First-principles data

Formula  Case  Functional  Remark  d_H–H of the adsorbed species [Å]
H2 adsorbed on Al-terminated RuAl(100) precovered with 14.9 Al per nm²  1.07 nm² cell  rev-vdW-DF2  the layer is metastable  0.75
H2 on the Al/Co-terminated (110) surface of CoAl at an initial Cl coverage of 7.7 atoms nm⁻²  simulation cell of 0.91 nm² in the surface plane  rev-vdW-DF2  it may split as it lands  0.75